Task: estimate the HISS result for an iron-for-boron substitution ($\mathrm{Fe_{B}}$) in cubic BN (overall spin moment 5 μB when the defect charge is 0, 4 μB when it is -1) (remark: such values missed their lab check).
Answer: relaxation energy (charge 0, from the geometry of charge -1) 0.42 eV, Huang Rhys factor (charge 0, from the geometry of charge -1) 3.1, effective phonon energy (charge 0, along the 0/-1 configuration coordinate) 128 meV, relaxation energy (charge -1, from the geometry of charge 0) 0.43 eV, Huang Rhys factor (charge -1, from the geometry of charge 0) 3.1 and effective phonon energy (charge -1, along the 0/-1 configuration coordinate) 130 meV

Q: What does DD-r²SCAN give for the silicon-niobium pair ($\mathrm{Si_{Hf}}$–$\mathrm{Nb_{Hf}}$) in m-HfO$_{2}$ (overall spin moment 0 μB when the defect charge is +1, 1 μB when it is 0) (remark: from an extrapolated curve; such barriers missed their lab check, and real ones can be far lower)?
A: The classical capture barrier from the configuration-coordinate curves (electron capture at charge +1) is 0.40 eV.

Task: estimate the HSE06 result for the hydrogen-silicon pair ($\mathrm{H_{i}}$–$\mathrm{Si_{Hf}}$) in zircon-type HfSiO$_{4}$ (lowest formation energy configuration for each q) (remark: not checked against measurements).
Answer: change in formation energy at a hydrostatic volume change of -1.5% (charge -1, Fermi level at the valence band top) 190 meV, change in formation energy at a hydrostatic volume change of +1.5% (charge -1, Fermi level at the valence band top) -206 meV, change in formation energy at -2% biaxial strain in the (001) plane (charge -1, Fermi level at the valence band top) 312 meV, change in formation energy at +2% biaxial strain in the (001) plane (charge -1, Fermi level at the valence band top) -506 meV, change in formation energy at -1% strain under uniaxial stress along [100] in the most favourable orientation (charge -1, Fermi level at the valence band top) 53 meV and change in formation energy at +1% strain under uniaxial stress along [100] in the most favourable orientation (charge -1, Fermi level at the valence band top) -123 meV

Q: What does r²SCAN molecular dynamics give for one impact of a neutral 25 eV F atom on bare TiN(100) (incident along the normal, aimed at a point 0.1 Å from the highest Ti atom, on a line that passes 0.10 Å from Ti 0.2 Å below the top and 0.10 Å from N 2.2 Å below the top, slab at 0 K, depths below the host's highest atom, negative above it) (remark: one trajectory, not a mean)?
A: The kinetic energy of the projectile (at 0.5 fs) is 27.94 eV, the kinetic energy of the projectile (at 4.2 fs) is 28.97 eV, the kinetic energy of the projectile (at 7.9 fs) is 29.66 eV, the kinetic energy of the projectile (at 12.5 fs) is 6.94 eV, the kinetic energy of the projectile (at 13.3 fs) is 1.84 eV and the kinetic energy of the projectile (at 21.5 fs) is 9.48 eV.

Task: estimate the HISS result for scandium substituting for aluminum near the interface of amorphous Al$_{2}$O$_{3}$ on amorphous InGaZnO$_{4}$ (0.5 Å into the amorphous Al2O3 from interface 2, at a site bonded to 4 O, Fermi level at the VBM of amorphous InGaZnO4, against hcp Sc and fcc Al) (remark: one site in one model; a hybrid's energy for a metal is a doubtful reference; not checked against measurements).
Answer: formation energy (charge 0) -0.43 eV

Q: What does HSE06 give for an O vacancy near the interface of amorphous SiO2 on β-Ga2O3(010) (3.7 Å into the β-Ga2O3 from interface 1, at a site bonded to 3 Ga) (remark: one site in one model)?
A: The net spin moment (charge state +1) is 1 μB, the shortest distance across the vacancy, Ga-Ga (charge state +1) is 3.56 Å and the largest Hirshfeld spin of one atom, on Ga (charge state +1) is 0.45 μB.

Task: estimate the HSE06 on r²SCAN geometries result for InAs (space group F-43m, No. 216) (under equibiaxial tensile strain in the (100) plane, relaxed along the normal) (remark: not checked against measurements).
Answer: ideal biaxial strength (estimated at r2SCAN's peak strain) 9.08 GPa

Task: estimate the optB88-vdW//rev-vdW-DF2 result for Al(CH$_{3}$)$_{3}$ adsorbed on Mo(110) with an Cl precoverage of 8.0 nm⁻² (surface cell area 1.12 nm²) (remark: the same calculation in rev-vdW-DF2 missed its lab check on clean surfaces; an adsorbed state may be short-lived; it binds differently on the clean surface).
Answer: change in adsorption energy from the clean surface (positive if weaker) 1.13 eV

Q: What does GGA-PBEsol give for Ru randomly substituted for Ni in NiSi (space group Pnma, No. 62) (concentration 12% on the nickel sublattice, 6.2 per 100 sites overall) (remark: a cell changed shape, which a film might not allow)?
A: The density is 6.32 g/cm³ and the volume change from the perfect crystal with as many sites (uncertain by 0.5 points or more) is 2.2 %.

Q: What does r²SCAN give for an In atom (with a share of the trapped electrons; neighbours O at 2.10, 2.21, 2.22 and 2.64 Å; nearest metal Zn at 2.60 Å; 1.75 Å from the defect) at an O vacancy with one H 3.1 Å away (charge -1; as H on metal; the missing O was bonded to 2 Ga and 1 Zn; the metals nearest to the vacant site are In at 1.8 Å, Zn at 2.1 Å, Ga at 2.7 Å, In at 3.0 Å and Ga at 3.1 Å) in amorphous oxide with a metal composition of In:Ga:Zn = 1:1:2 (remark: not checked against measurements; a learned potential made the glass; it may ionize in a larger cell; metals trap two of the electrons, and in HSE06 such forms are almost never as stable as charge +1; without the cell's charged background, about 0.2 eV higher per unit of positive charge; with the core hole its sign may differ)?
A: The initial-state In 1s binding-energy shift (relative to its element's mean in the defect-free film) is 0.02 eV and the initial-state In 1s binding-energy shift (relative to the same atom without the defect) is -0.23 eV.

Task: estimate the HSE06 on r²SCAN+rVV10 geometries result for B3-type Zn$_{0.67}$Mg$_{0.33}$O with Ca at 16.7% cation-site occupancy (stress-free, Zn$_{24}$Mg$_{16}$Ca$_{8}$O$_{48}$ SQS supercell, one configuration) (remark: not checked against measurements).
Answer: highest filled level relative to the wurtzite phase's (aligned at the anions) 0.03 eV and lowest empty level relative to the wurtzite phase's (aligned at the anions) -0.11 eV

Task: estimate the r²SCAN on HSE06 geometries result for the tin-phosphorus pair ($\mathrm{Sn_{Si}}$–$\mathrm{P_{Si}}$) in alpha-quartz SiO$_{2}$ (space group P3$_{2}$21, No. 154) (charge 0, spin 1/2, about C1 symmetry, nucleus: O with 1 Si at 1.59 Å and 1 Sn at 1.97 Å, 1.97 Å from the atom with the most spin) (remark: in a test radical the isotropic part was over 25% off the all-electron value).
Answer: isotropic ¹⁷O hyperfine coupling a -52.2 MHz and axial ¹⁷O hyperfine coupling b (A∥ = a + 2b) -4.25 MHz

Q: What does r²SCAN give for the phosphorus-arsenic pair ($\mathrm{P_{C}}$–$\mathrm{As_{Si}}$) in 4H-SiC (hk configuration, C(h) and Si(k) sites, total magnetic moment 1 μ_B for q = +1 and 0 μ_B for q = 0) (remark: one charge is never the lowest (negative U); the same atoms are lower as another defect; such barriers missed their lab check, and real ones can be far lower)?
A: The Marcus capture barrier (electron capture at charge +1) is 0.00 eV, the classical capture barrier from the configuration-coordinate curves (hole capture at charge 0) is 1.27 eV and the Marcus capture barrier (hole capture at charge 0) is 1.01 eV.

Task: estimate the r²SCAN result for N solute at the fcc Cu Σ7 (321)[-111] STGB (number of solute atoms per unit GB area = 1.05 nm⁻²) (remark: this method missed its lab check).
Answer: segregation energy from its most stable site in bulk Cu (negative if bound) (most stable site) -0.58 eV

Q: What does LAK on r²SCAN geometries give for an H atom (neighbours Ga at 1.66 Å (which has 3 O), Ga at 1.84 Å (4 O); nearest O at 2.69 and 2.72 Å) at an O vacancy holding one H (charge 0; as H on metal; the missing O was bonded to 1 In and 2 Ga; nearest metals Ga at 1.7 Å, Ga at 2.1 Å, In at 3.0 Å, Ga at 3.2 Å and Ga at 3.3 Å) in amorphous oxide with a metal composition of In:Ga:Zn = 1:4:1 (remark: a learned potential made the glass; it may ionize in a larger cell; this form is never the stable one in HSE06)?
A: The net s spin on the atom (in its PAW sphere) is 0.002 electrons.

Task: estimate the r²SCAN result for a Zn atom (neighbours O at 1.98, 1.99, 2.06 and 2.08 Å; nearest metal Zn at 2.82 Å; 4.18 Å from the defect) at an O vacancy with one H 3.8 Å away (charge 0; as H on metal; the missing O was bonded to 2 In and 1 Zn; the metals nearest to the vacant site are Zn at 1.6 Å, Ga at 1.8 Å, Zn at 2.2 Å, Zn at 3.1 Å and In at 3.1 Å) in amorphous In-Ga-Zn oxide (In:Ga:Zn = 2:1:2) (remark: a learned potential made the glass; this form is never the stable one in HSE06).
Answer: net s spin on the atom (in its PAW sphere) 0.006 electrons, net p spin on the atom (in its PAW sphere) 0.003 electrons and net d spin on the atom (in its PAW sphere) 0.001 electrons